First-principles data

| compound | system | theory | remark | result |
|---|---|---|---|---|
| the reaction CH3NC(CH3)NCH* → CH3NC(CH3)NC* + H* on Ir(111) | - | rev-vdW-DF2 | - | TS C···H distance (bond cleavage) 1.32 Å; magnitude of the imaginary frequency at the transition state in the rigid-slab approximation 202 cm^-1; q_ads(TS), net Bader charge -0.38 e; zero-point vibrational energy correction to the forward reaction barrier -0.13 eV |
| reaction Ru(chd)* → Ru(cyclo[CH2CHCHCHCHCH])* + H* on Ru(0001) | chd: 1,3-cyclohexadiene | rev-vdW-DF2 | the barrier may be too low, as DFT didn't follow the whole path | TS C···H distance (bond cleavage) 1.50 Å; magnitude of the imaginary frequency at the transition state in the rigid-slab approximation 801 cm^-1; q_ads(TS), net Bader charge 0.21 e; zero-point vibrational energy correction to the forward reaction barrier -0.14 eV |
| reaction Sc(acac)2* → Sc(CH3C(O)CHC(CH2)O)(acac)* + H* on Al/Sc-terminated Al3Sc(111) | acac: acetylacetonate | rev-vdW-DF2 | - | TS C···H distance (bond cleavage) 1.52 Å; magnitude of the imaginary frequency at the transition state in the rigid-slab approximation 917 cm^-1; q_ads(TS), net Bader charge -2.00 e; zero-point vibrational energy correction to the forward reaction barrier -0.13 eV |
| CH2CH(ads) → CH2C(ads) + H(ads) on Si-terminated RhSi(011) (MnP type, axes b < a < c) | - | rev-vdW-DF2 | - | TS C···H distance (bond cleavage) 1.55 Å; magnitude of the imaginary frequency at the transition state in the rigid-slab approximation 873 cm^-1; q_ads(TS), net Bader charge -0.76 e; zero-point vibrational energy correction to the forward reaction barrier -0.16 eV |
| reaction Rh(EtCp)* → Rh(cyclo[C(CHCH3)CHCHCHCH])* + H* on Rh(111) precovered with 4.0 N per nm² | surface cell area 1.01 nm² | rev-vdW-DF2 | - | TS C···H distance (bond cleavage) 1.58 Å; magnitude of the imaginary frequency at the transition state in the rigid-slab approximation 816 cm^-1; q_ads(TS), net Bader charge 0.48 e; zero-point vibrational energy correction to the forward reaction barrier -0.19 eV |
| *CH3N → *CH2N + *H on Al3Ta(110) (Al-terminated) | - | rev-vdW-DF2 | - | TS C···H distance (bond cleavage) 1.77 Å; magnitude of the imaginary frequency at the transition state in the rigid-slab approximation 738 cm^-1; q_ads(TS), net Bader charge -1.79 e; zero-point vibrational energy correction to the forward reaction barrier -0.21 eV |
| surface reaction C2H4_ads → CH2CH_ads + H_ads on single-crystal Mo(110) | - | rev-vdW-DF2 | - | TS C···H distance (bond cleavage) 1.61 Å; magnitude of the imaginary frequency at the transition state in the rigid-slab approximation 962 cm^-1; q_ads(TS), net Bader charge -1.02 e; zero-point vibrational energy correction to the forward reaction barrier -0.15 eV |
| dissociation of adsorbed N(CH3)2 into adsorbed CH3NCH2 and H on the N/Ti-terminated TiN(100) surface | - | rev-vdW-DF2 | the saddle has no imaginary mode on a rigid slab | TS C···H distance (bond cleavage) 2.22 Å; q_ads(TS), net Bader charge -0.57 e; zero-point vibrational energy correction to the forward reaction barrier -0.12 eV |